DFT results

We ran GGA-PBE on orthorhombic HfNbSi (Pnma) and found that its density is 9.320 g/cm³, its mean distance to the nearest neighbour is 2.657 Å, its lattice constant a is 6.988 Å, its lattice constant b is 3.616 Å, its lattice constant c is 8.447 Å and its mean distance from the Nb site to its 6 nearest neighbours is 2.692 Å.